| formula | space group | theory | remark | formation energy from the elements [eV atom⁻¹] |
|---|---|---|---|---|
| HfNbO8Ti2 | #21 | PBE | - | -3.02 |
| HfMoSi4 | #67 | PET-OMAD-S (machine-learned potential) | - | -0.50 |
| KO6TaTi2 | #99 | MACE-MPA-0 (machine-learned potential) | not the ground state | -2.73 |
| HfTi3Si4 | Pmmm | PET-OMAD-S (machine-learned potential) | - | -0.58 |
| CoPdCuIn | F-43m | PET-OMat-S (machine-learned potential) | - | 0.01 |
| β-TaNO | P21/c | PBEsol | - | -2.09 |
| Fe6V7 | #166 | PBE | doubtful: it includes the strain energy of another functional's geometry | -0.08 |
| C2HfSi | #156 | PBE | - | -0.09 |
| Al5Ba3Gd2Sn | #187 | PBE+U | - | -0.23 |
| AlO4Ta | #7 | PBE | doubtful: it includes the strain energy of another functional's geometry | -2.93 |
| CoIn3Mn2O9 | #36 | PBE+U | - | -1.86 |
| Al2BiO8Ta | #3 | PBE | - | -2.21 |
| Mg4PbSe5 | #44 | LDA | - | -1.02 |
| AlGaIn4N6 | #8 | LDA | - | -0.64 |
| AgCrZrTe4 | P2/m | PBEsol | doubtful: it includes the strain energy of another functional's geometry | -0.35 |
| Al2In4N3Sb3 | #8 | PBE | - | -0.16 |